Simulation summary

When Ca₂ZnO₂ClBr [I4mm] (in the unit cell of Sr₂ZnO₂ClBr) is calculated with DFT-PBEsol (remark: without LO-TO splitting), the maximum zone-center phonon frequency (no LO-TO splitting) is 506 cm^-1.

We ran BEEF-vdW on KHS [P2₁/m] (remark: without LO-TO splitting) and found that its maximum zone-center phonon frequency (no LO-TO splitting) is 2620 cm^-1.

We ran hybrid DFT (HSE06) on NaLiCdO2 [C2/m] (remark: without LO-TO splitting) and found that its maximum zone-center phonon frequency (no LO-TO splitting) is 561 cm^-1.

We ran vdW-DF2 on AuF₂ [Cmce] (-1% axial strain in the [001] direction) (remark: doubtful: the differences between the cells may be largely numerical noise or rounding; without LO-TO splitting) and found that its maximum zone-center phonon frequency (no LO-TO splitting) is 427 cm^-1.

We ran DFT-PBEsol on HfMo₂PtS₈ [C2/m] (remark: without LO-TO splitting) and found that its maximum zone-center phonon frequency (no LO-TO splitting) is 356 cm^-1.

We ran DFT (r2SCAN) on Zr₄CuZn [P4/mmm] (remark: without LO-TO splitting) and found that its maximum zone-center phonon frequency (no LO-TO splitting) is 208 cm^-1.

When Al₅AsSb₄ [R3m] (at 6 gigapascals) is calculated with DFT-PBEsol (remark: without LO-TO splitting), the maximum zone-center phonon frequency (no LO-TO splitting) is 388 cm^-1.

We ran r2SCAN+D3(BJ) on CaBi₂ZrO₆ [R3] (at 3 gigapascals) (remark: without LO-TO splitting) and found that its maximum zone-center phonon frequency (no LO-TO splitting) is 666 cm^-1.

We ran hybrid DFT (HSE06) on chalcopyrite CdGeP2 [I-42d] (-1% uniaxial strain along [001]) (remark: without LO-TO splitting) and found that its maximum zone-center phonon frequency (no LO-TO splitting) is 396 cm^-1.

We ran rVV10 on Hf₄SSe₇ [P3m1] (remark: without LO-TO splitting) and found that its maximum zone-center phonon frequency (no LO-TO splitting) is 289 cm^-1.

We ran rVV10 on ZnBiI [Cmcm] (+0.8% uniaxial strain along [001]) (remark: without LO-TO splitting) and found that its maximum zone-center phonon frequency (no LO-TO splitting) is 175 cm^-1.

We ran PET-OMat-S (machine-learned potential) on GaAlSe2 [Pnma] (remark: without LO-TO splitting) and found that its maximum zone-center phonon frequency (no LO-TO splitting) is 410 cm^-1.

When CuPt-ordered InGaAs2 [R3m] is calculated with DFT (r2SCAN) (remark: without LO-TO splitting), the maximum zone-center phonon frequency (no LO-TO splitting) is 248 cm^-1.

When Zr2SiSb3 [P-4m2] is calculated with DFT-PBEsol (remark: without LO-TO splitting), the maximum zone-center phonon frequency (no LO-TO splitting) is 283 cm^-1.

When Cs₂LiAlCl₆ [Fm3̄m] (+2.25% isotropic strain within the (111) plane) is calculated with DFT (r2SCAN) (remark: without LO-TO splitting), the maximum zone-center phonon frequency (no LO-TO splitting) is 323 cm^-1.

When BaMg₂N₂ [P3̄m1] is calculated with DFT-PBEsol (remark: without LO-TO splitting), the maximum zone-center phonon frequency (no LO-TO splitting) is 475 cm^-1.

We ran DFT (r2SCAN) on CaSn₂S₃ [P3̄m1] (in the unit cell of CaSn₂Se₃) (remark: without LO-TO splitting) and found that its maximum zone-center phonon frequency (no LO-TO splitting) is 230 cm^-1.

We ran DFT (LDA) on CrGe4 [Im-3m] (remark: without LO-TO splitting) and found that its maximum zone-center phonon frequency (no LO-TO splitting) is 340 cm^-1.

When Ta2Nb3Mn [R-3m] is calculated with MACE-MPA-0 (machine-learned potential) (remark: without LO-TO splitting), the maximum zone-center phonon frequency (no LO-TO splitting) is 304 cm^-1.

We ran DFT-PBEsol on Sr4InGa5Si2 [Imm2] (remark: without LO-TO splitting) and found that its maximum zone-center phonon frequency (no LO-TO splitting) is 309 cm^-1.

We ran PET-OMAD-S (machine-learned potential) on Ag₂Pb₂S₃ [C2/m] (in the unit cell of Na₂Pb₂S₃) (remark: without LO-TO splitting) and found that its maximum zone-center phonon frequency (no LO-TO splitting) is 246 cm^-1.

When FrYSe2 [R-3m] (-1.6% uniaxial strain along [11-20]) is calculated with DFT-PBEsol (remark: without LO-TO splitting), the maximum zone-center phonon frequency (no LO-TO splitting) is 203 cm^-1.

We ran hybrid DFT (HSE06) on SnGeSi [P3̄m1] ([112̄0]–[11̄00] shear strain: +5.4%) (remark: without LO-TO splitting) and found that its maximum zone-center phonon frequency (no LO-TO splitting) is 440 cm^-1.

We ran MACE-MPA-0 (machine-learned potential) on Sr₂Al₂O₅ [C2/m] (remark: without LO-TO splitting) and found that its maximum zone-center phonon frequency (no LO-TO splitting) is 708 cm^-1.